First-principles data

We ran HSE06 ΔSCF on r2SCAN geometries on an O atom (of a hydroxyl; neighbours Zn at 2.08 Å (which has 4 O), Ga at 2.13 Å (5 O), In at 2.18 Å (5 O); H at 0.974 Å; 0.97 Å from the defect) at interstitial H (charge +1; as a hydroxyl; nearest metals Zn at 2.5 Å, Ga at 2.5 Å, In at 2.6 Å, In at 3.4 Å and In at 3.4 Å) in amorphous InGaZnO4 (remark: a learned potential made the glass; without the cell's charged background, about 0.2 eV higher per unit of positive charge) and found that its ΔE_B(O 1s) with respect to the pristine-film O average is 1.53 eV.